First-principles data

Formula & Case & Theory & Remark & Core-electron binding energy shift ΔCEBE of In 3d from the In mean in the defect-free film [eV] \\
\hline
InGaZnO$_{4}$ (amorphous, low density, 5.24 g/cm³) & In atom (with a share of the trapped electrons; neighbours O at 2.08, 2.15 and 2.33 Å; nearest metal Zn at 2.64 Å; 1.46 Å from the defect) at an O vacancy holding one H (charge -1; as H on metal; the missing O was bonded to 1 In, 1 Ga and 1 Zn; nearest metals In at 1.5 Å, Ga at 1.7 Å, Zn at 1.9 Å, Zn at 3.4 Å and Zn at 3.4 Å) & r2SCAN ΔSCF & not checked against measurements; a learned potential made the glass; metals trap two of the electrons, and in HSE06 such forms are almost never as stable as charge +1; without the cell's charged background, about 0.2 eV higher per unit of positive charge & -0.42 \\